First-principles data

PBE0-D3(BJ) predicts that the gas-phase reaction CuCp(C2H4) → CuCp + C2H4 has a Cu-C distance to the leaving ligand in the reactant of 1.980 Å, a total Wiberg-Mayer bond order to the leaving ligand of 0.81, a Bader charge on the leaving ligand in the reactant of -0.07 e and an electronic dissociation energy to unrelaxed fragments of 212 kJ/mol.